Simulation summary

According to DFT (r2SCAN), Sc₄P₃Te in P6₃/mmc has an EFG Vzz (Te) of 5.41 ×10²¹ V/m² and an EFG asymmetry (Te) of 0.00. At the r²SCAN+U+rVV10 shifted to the HSE06 gap level, CdMn₃Cl₈ in R3̄m shows a no(589 nm) of 1.87 and a refractive index for 589 nm light polarised parallel to the c-axis of 1.82. At the DFT (r2SCAN) level, Y₄GePSe₂ in P2/m shows an elastic stiffness constant C11 of 149 GPa, an elastic stiffness constant C12 of 39.8 GPa, an elastic stiffness constant C13 of 49.8 GPa, an elastic stiffness constant C22 of 149 GPa, an elastic stiffness constant C23 of 50.5 GPa and an elastic stiffness constant C33 of 131 GPa. At the r²SCAN+rVV10 level, Rb₂MnCrS₄ in Fddd shows an elastic stiffness constant C11 of 64.1 GPa, an elastic stiffness constant C12 of 12.7 GPa, an elastic stiffness constant C13 of 10.0 GPa, an elastic stiffness constant C22 of 28.5 GPa, an elastic stiffness constant C23 of 13.0 GPa and an elastic stiffness constant C33 of 31.8 GPa. At the r²SCAN+rVV10 level, YMgBi₂ in P4/nmm shows an average interband ε₂ between 800 and 2500 nm of 21. According to DFT (r2SCAN), Sc₂MgSi₂ in P4/mbm has a real relative permittivity (n² − k²) at 633 nm of 5.3 and an optical dielectric constant (imaginary part, 633 nm) of 23. At the DFT (r2SCAN) level, Ag2IrF6 in P42/mnm shows a Bader volume averaged over Ag sites of 20.3 Å^3, a Bader volume averaged over Ir sites of 12.6 Å^3 and a Bader volume averaged over F sites of 14.5 Å^3. According to r²SCAN+SOC, AgBiPdS3 in P212121 has a r2SCAN band gap with spin-orbit coupling of 0.79 eV. At the DFT (r2SCAN) level, Mg₃PtAu₂Ga₃ in P6̄2m shows a real relative permittivity (n² − k²) at 633 nm of -19 and an optical dielectric constant (imaginary part, 633 nm) of 18. At the r²SCAN+rVV10 shifted to the HSE06 gap level, C₂₀H₁₆Cl₄ in P1̄ shows an index of refraction at 589 nm along a principal axis tilted 15° from a of 1.70, a n(589 nm) at 35° from c of 1.93 and a refractive index n at 53° from [010] (λ = 589 nm) of 1.98. According to r²SCAN+rVV10, C₂₂H₃₀N₄O₁₂Zn₃ in P1̄ has an electron effective mass at 3° from the a axis of 17 m_e. At the DFT (r2SCAN) level, LaAu3Zn in Pnma shows a density of states at the Fermi level with spin-orbit coupling of 0.45 per eV per atom. At the DFT (r2SCAN) level, Pd₅AgAu₂ in Pbam shows an interband imaginary permittivity ε″ at 0.5 eV of 73, an interband imaginary permittivity ε″ at 0.75 eV of 43, an interband imaginary permittivity ε″ at 1 eV of 35, an interband imaginary permittivity ε″ at 1.25 eV of 29, an interband imaginary permittivity ε″ at 1.5 eV of 23 and an interband imaginary permittivity ε″ at 2 eV of 16. At the DFT (r2SCAN) level, TiPdPtGa in F-43m shows an interband imaginary permittivity ε″ at 3 eV of 11 and an interband imaginary permittivity ε″ at 5 eV of 10. According to DFT (r2SCAN), CaRuBN in P4/nmm has a heat of formation of -0.80 eV/atom. At the DFT (r2SCAN) level, V₃Ru₄Ge in R3̄m shows a heat of formation of -0.37 eV/atom.